PBE run on Ba1 Ca1 O6 Zr2 in #225 finished: elastic Debye temperature θD = 560.1 K